First-principles data

## cubic Zn3CaO4 (Pm-3m)
PBEsol results
direction-averaged hole mass mh (harmonic mean): 0.829 m0
Voigt–Reuss–Hill shear modulus: 78.66 GPa
VRH Young's modulus: 202.6 GPa
ω_max(Γ) of the simulation cell: 570.0 cm-1
ν_VRH: 0.288
longitudinal sound speed in the polycrystalline material: 6.749 km s⁻¹

## TiRhCuGa (F-43m)
r2SCAN+rVV10 results
volume: 13.7 Å^3/atom

## AgMg2Ga (R3m)
PBEsol results
bulk modulus: 58 GPa

## GeSi2 (P-3m1), -1.5% biaxial strain in the (0001) plane
GW (G0W0 from LDA) results
calculated lowest direct band-gap energy E_dir: 1.838 eV

## SrCa2NAs (P4/mmm)
PBEsol results
C33: 137.4 GPa
C44: 40.52 GPa
ν_VRH: 0.175
longitudinal sound speed in the polycrystalline material: 5.785 km s⁻¹
S-wave velocity of the polycrystalline material: 3.631 km s⁻¹
θD from the mean sound velocity: 422.0 K

## rhombohedral BiAlCd2O6 (R3)
PBEsol results
remark: without LO-TO splitting
highest optical phonon frequency at Γ: 636 cm-1

## rhombohedral Zn2KBO3Br2 (R32)
PBEsol results
low-frequency dielectric constant: 5.2

## H6O2ICl (R3m), -2% biaxial strain in the (0001) plane
rVV10 results
ΔE vs. the undeformed cell: 0.966 meV atom⁻¹
average in-plane stress (tensile positive): -0.545 GPa